DFT results

Within MACE-MPA-0 (machine-learned potential), cubic TiPH (space group #216) is found to have a lowest Γ-point phonon frequency excluding acoustic modes (imaginary reported as negative) of 276.6 1/cm.
tetragonal Sr$_{2}$RhAg (space group #123) was studied in HISS (remark: without LO-TO splitting), where its highest Γ-point phonon frequency equals 148 1/cm.